Compound	Space group	Case	Theory	Average volume per atom [Å3/atom]
HfTa2Si6	No. 21	-	GGA-PBEsol	14.7
InTlAsBr	No. 69	(100)-plane biaxial strain: -1%	PET-OMat-S (machine-learned potential)	30.4
NbSnLaKO6	No. 216	pressure: 2.5 GPa	PET-OMat-S (machine-learned potential)	13.6
SnPdPtSi	No. 26	-	GGA-PBEsol	17.2